First-principles data

Task: estimate the r2SCAN+SOC result for gamma-nickel (-0.75% [111] uniaxial strain).
Answer: density of states within about 0.2 eV of the Fermi level 1.290 states/eV per atom, largest spin moment on one atom 0.733 μB and largest orbital moment on one atom, in size 0.049 μB
As measured, unstrained Ni (fcc, Fm-3m) has an ordered moment of 0.6 μB (for Ni, 0 K, neutron diffraction).

Task: estimate the PBEsol result for tetragonal MgWCo4Ga2 [P4/mmm].
Answer: magnetic moment 0.27 μB per atom

Q: What does r2SCAN give for orthorhombic Y4IrTe3 [Cmmm] (Cmmm-ordered)?
A: The density of states within about 0.4 eV of the Fermi level is 0.617 states/eV per atom.

Q: What does r2SCAN+D3(BJ) give for hexagonal SiHBr3 [P6_3]?
A: The volume is 29.7 Å³ per atom.